Calculated properties

| Formula | Space group | Case | Functional | Remark | Result |
|---|---|---|---|---|---|
| bare (111) face of copper | - | tetrakis(dimethylamido)hafnium adsorbed on a full inhibitor layer of methanethiol (bound by MeSH → CH3S* + ½ H2; 6.1 per nm²), 1.48 nm² cell, gas at 10 Pa | transition-state theory on optB88-vdW//r2SCAN+rVV10 | not checked against measurements; with estimated vibrations | log10 θ_eq of the intact molecule at 250 °C, neglecting reactions -7.6 |
| N_O defect in a-In-Ga-Zn-O with a cation ratio of In:Ga:Zn = 10:1:1 | - | at an O site originally bonded to In at 2.09 Å, In at 2.15 Å, In at 2.18 Å | HSE | a learned potential made the glass; not checked against measurements, and a related check on crystals missed; one site in one model | trap level E_t − E_v (-/+) 1.67 eV |
| a-In-Ga-O (cation ratio In:Ga = 2:1) | - | O atom (bonded to 2 In and 2 Ga at 1.86 to 2.45 Å), defect-free, quenched sample 2 | r2SCAN with semicore states | such values missed their lab check; a learned potential made the glass | C_Q (e²qQ/h) of ¹⁷O 4.55 MHz |
| SiO2/Si(001) (model 3) | - | Si dangling bond (backed by three Si, a centre of the Pb family) with N in place of the Si near the interface, 0.9 Å into the Si from interface 1 | HSE | one site in one model | total spin moment in charge state 0 0.00 μ_B; distance from the N atom to its nearest bonded neighbor, Si, in the 0 charge state 1.761 Å; atomic charge of N in the intrinsic atomic orbital basis, charge state 0 -1.01 e |
| the reaction MoO2Cl2* + H* → MoO2Cl* + HCl* on Si-terminated tetragonal MoSi2(112) | - | - | harmonic transition-state theory on optB88-vdW//rev-vdW-DF2 | the same calculation in rev-vdW-DF2 missed its lab check on barriers; the surface itself rearranges; a lower path, on which other bonds change too, may exist; only an estimate, as no saddle converged | log10(k_rev/s⁻¹) at 300 °C, per site at unit coverages -1.1 |
| TiO2:Hf (rutile, 5 Hf_Ti in 8 f.u.) | - | one quasi-random cell, stress-free, space group Imm2, the ideal rutile cell's axes a ≤ b | LDA | the same calculation in r2SCAN+rVV10 missed its lab check; the cell is polar, so this may be a frozen ferroelectric's response; undoped rutile TiO2 comes out much too soft | soft-mode wavenumber along a 191 1/cm; soft-mode wavenumber along b 191 1/cm; soft-mode frequency (E ∥ c) 253 1/cm; a-axis soft-mode contribution normalized to the a-axis ionic dielectric constant 0.44; fraction of the b-axis ionic permittivity due to the soft mode 0.44; ratio of the soft-mode dielectric strength to the ionic permittivity along c 0.59 |
| wurtzite AlN | P63mc | substitutional gadolinium impurity at the aluminum site (Gd_Al), neutral, 1e20 defects/cm³ | HSE06 (partly with r2SCAN force constants) + T-matrix and Boltzmann transport | the same calculation in r2SCAN missed its lab check | avg. phonon-defect scattering rate (ΔM only, f = 2 THz) 4.5 ns⁻¹; avg. phonon-defect scattering rate (ΔM only, f = 3 THz) 59 ns⁻¹; avg. phonon-defect scattering rate (ΔM only, f = 4 THz) 490 ns⁻¹; avg. phonon-defect scattering rate (ΔM only, f = 6 THz) 100 ns⁻¹; avg. phonon-defect scattering rate (ΔM only, f = 8 THz) 58 ns⁻¹; avg. phonon-defect scattering rate (ΔM only, f = 12 THz) 74 ns⁻¹ |
| monoclinic molybdenum chloride (MoCl3) | C2/c | - | RPBE//rev-vdW-DF2 | open d shells are described poorly without a U; only collinear orders in a small cell were searched | total magnetic moment per formula unit 0.00 μ_B; maximum on-site magnetic moment 1.36 μ_B |
| an isolated pair of neutral Mg and Ir atoms | - | lowest electronic state found, head-on collision, by centre-of-mass energy | scalar-relativistic r2SCAN | not checked against measurements; lacks spin-orbit coupling, which matters here | classical turning point at 1 eV 1.840 Å; classical turning point at 3 eV 1.728 Å; classical turning point at 10 eV 1.524 Å; classical turning point at 30 eV 1.278 Å; classical turning point at 100 eV 1.012 Å |
| amorphous MoO3, OH coverage 4.1 nm⁻² (native MoOx model) | - | reaction BuSH → SBu* + H* (by S-H scission; BuSH = butanethiol), 1.46 nm² cell, gas at 10 Pa | transition-state theory on r2SCAN+rVV10 | this method missed its lab check on sticking probabilities; an upper limit; from a constrained structure, not a true saddle; one patch of a glass that a learned potential made; with estimated vibrations | lg(A/s⁻¹) for the forward reaction of the adsorbed reactant, T = 250 °C 12.4; log10 k_fwd (k_fwd in s⁻¹, adsorbed reactant) at 250 °C 0.7 |
| formation of [NbOCl(OH)2(H2O)2] and H2O from [NbO(OH)3(H2O)2], Cl⁻ and H⁺ in aqueous solution | - | - | ωB97M-V/SMD//B3LYP-D4 with 12 explicit outer waters plus a DLPNO-CCSD(T) correction found without them | not checked against measurements, and ωB97M-V/SMD's mean absolute error on binding constants is 1.8 log units | common logarithm of the reaction equilibrium constant at 25 °C 1.3 |
| orthorhombic hafnium silicide (HfSi) | Pnma | anti-site disordering, long-range order parameter 0.75, where 1 is ordered and 0 random | GGA-PBEsol | the lattice partly rebuilt itself on relaxing; a cell changed shape, which a film might not allow | density of states at the Fermi level 0.48 states/(eV atom); energy per atom relative to the perfect crystal 0.338 eV atom⁻¹ |